Calculated properties

Task: estimate the GGA-PBEsol result for a neutral palladium antisite on the germanium site in Heusler LiPd$_{2}$Ge (Fm-3m) (32-atom cell, from the pure elements).
Answer: formation energy 1.14 eV

Q: What does GGA-PBEsol give for a neutral titanium vacancy in cubic Ti$_{4}$Co$_{7}$Ge$_{6}$ (titanium cobalt germanide) (Im-3m) (34-atom cell, from the pure elements)?
A: The formation energy is 2.86 eV.

Task: estimate the DFT-LDA result for a neutral Sc-on-Al antisite in Sc3AlN4 (Pmmm) (under +0.75% of biaxial strain in the (100) plane ({110} on the underlying cubic axes), 32-atom cell, from the pure elements) (remark: doubtful: it includes the strain energy of another functional's geometry).
Answer: formation energy -2.08 eV

Q: What does GGA-PBE give for a neutral tungsten antisite on the selenium site (site 5 of 7) in trigonal WMo$_{3}$SSe$_{7}$ (P3m1) (36-atom cell, from the pure elements) (remark: doubtful: it includes the strain energy of another functional's geometry)?
A: The formation energy is 5.50 eV.

Q: What does DFT-LDA give for a neutral tellurium antisite on the molybdenum site in hexagonal WMoTe$_{4}$ (tungsten molybdenum telluride) (P-6m2) (24-atom cell, from the pure elements) (remark: doubtful: it includes the strain energy of another functional's geometry)?
A: The formation energy is 2.96 eV.

Q: What does GGA-PBEsol give for a neutral C vacancy (next to 3 Al and 3 Zn) in ZnAl3C3 (R3m) (28-atom cell, from the pure elements)?
A: The formation energy is -1.41 eV.

Q: What does rSCAN give for neutral interstitial hydrogen in orthorhombic GeSi$_{2}$N$_{4}$ (Imma) (28-atom cell, from the pure elements) (remark: doubtful: it includes the strain energy of another functional's geometry)?
A: The formation energy is 3.09 eV.

Task: estimate the MACE-MPA-0 (machine-learned potential) result for a neutral zirconium vacancy in a sheet of zirconium disulphide (under -0.75% of biaxial strain in its plane, 36-atom cell, S-rich).
Answer: formation energy 3.47 eV

Task: estimate the PET-OMat-S (machine-learned potential) result for a neutral strontium interstitial in trigonal strontium digermanide (27-atom cell, Sr-rich).
Answer: formation energy 3.11 eV

Task: estimate the GGA-PBEsol result for a neutral N vacancy in willemite-II Si3N4 (I-43d) (28-atom cell, N-rich) (remark: doubtful: it includes the strain energy of another functional's geometry).
Answer: formation energy 5.45 eV

Q: What does GGA-PBEsol give for a neutral vanadium antisite on the iridium site in A15 V$_{3}$Ir (32-atom cell, V-rich)?
A: The formation energy is -0.32 eV.

Q: What does SevenNet-l3i5 (machine-learned potential) give for a neutral nitrogen interstitial in wurtzite gallium mononitride (36-atom cell, Ga-rich)?
A: The formation energy is 4.52 eV.